Within RPBE, Zr/Nb(110), single adatom at a close-packed step (remark: the same calculation in r2SCAN+rVV10 missed its lab check on barriers; the slab's magnetism may be an artefact) is found to have a diffusion barrier for hopping along the lower step edge of 0.277 eV, an energy barrier for an adatom at the upper step edge to hop down to the lower terrace of 1.296 eV and a step-edge exchange barrier for downward transport, referenced to the adatom at the upper edge of 0.531 eV.